{"compound": "180° ferroelectric domain wall parallel to (010) in the polar orthorhombic (Pca2_1) phase of Hf0.5Zr0.5O2", "system": "with the tetragonal pattern reversed and the polar layers in register, which is locally Pbca, cations ordered in planes that alternate along c, at -3% biaxial strain across the polar axis", "method": "PBEsol", "remark": "not checked against measurements", "areal energy density of the domain wall [mJ/m²]": -79.2, "coherent domain-wall motion barrier per step, with O kept in its cation tetrahedron [mJ/m²]": 379.9, "ΔP across the wall (O staying in its cation tetrahedron) [μC/cm²]": 127.9}
{"compound": "180° ferroelectric domain wall parallel to (010) in the polar orthorhombic (Pca2_1) phase of ZrO2", "system": "with the tetragonal pattern reversed and the polar layers in register, which is locally Pbca, strained across the polar axis by 0% along a and +1.5% along b", "method": "LDA on r2SCAN+rVV10 geometries", "remark": "not checked against measurements", "areal energy density of the domain wall [mJ/m²]": -13.5, "coherent domain-wall motion barrier per step, with O kept in its cation tetrahedron [mJ/m²]": 446.0}
{"compound": "180° ferroelectric domain wall parallel to (110) in the polar orthorhombic (Pca2_1) phase of HfO2", "system": "with the tetragonal pattern reversed and the polar layers in register", "method": "r²SCAN", "remark": "not checked against measurements", "areal energy density of the domain wall [mJ/m²]": 184.7, "collective domain-wall motion barrier (one step, O crossing the cation plane) [mJ/m²]": 53.6, "change in polarization across the wall, with oxygen crossing the cation plane [μC/cm²]": 138.7}